B1-TaN(111)/fcc-Cu(111) interface with N-terminated TaN, listed from the bottom up, matched at 9:13 surface cells, strained by up to 1.2%, each crystal's close-packed rows turned from the last one's by 14°
functional: DFT-r2SCAN
remark: an idealized interface; a layer is distorted or partly rebuilt
interlayer spacing (between the lower TaN and the upper Cu): 2.84 Å
min. interfacial d(N-Cu) (bottom TaN to top Cu): 3.02 angstrom
min. interfacial d(Ta-Cu) (bottom TaN to top Cu): 2.53 angstrom

Al-terminated θ-CuAl2(110) / 3 atomic planes of N-terminated rock-salt TiN(111) / Al-terminated θ-CuAl2(110) junction, listed from the bottom up, matched at 7:19:7 surface cells, strained by up to 1.8%, each crystal's close-packed rows turned from the last one's by 10° then 10°
functional: DFT-r2SCAN
remark: an idealized interface; a layer is distorted or partly rebuilt; a lower structure may exist
interlayer distance between the lower CuAl2 and TiN: 0.92 angstrom
closest Al-N approach between the lower CuAl2 and the TiN: 1.85 angstrom
closest Al-Ti approach between the lower CuAl2 and the TiN: 2.69 angstrom
closest Cu-N approach between the lower CuAl2 and the TiN: 1.99 angstrom
closest Cu-Ti approach between the lower CuAl2 and the TiN: 2.99 angstrom